DFT results

α-Al2O3 [R-3c], C_Al-N_O associate, charge -1, spin 1/2, about C1 symmetry, nucleus: Al with 6 O at 1.75 to 2.12 Å, 3.15 Å from the atom with the most spin | PBEsol on HSE06 geometries (remark: this charge is never the stable one) | quadrupole coupling constant C_Q(²⁷Al) -7.90 MHz | net spin within the atom's Voronoi cell 0.009 electrons